Simulation summary

At the optPBE-vdW level, Y4Co2Ni6SiGe7 [I-42m, #121] (remark: doubtful: it includes the strain energy of another functional's geometry) shows a mixing enthalpy with respect to P-4m2 Y2CoNi3Ge4 and P-4m2 Y2CoNi3Si4 of 1.622 meV/atom.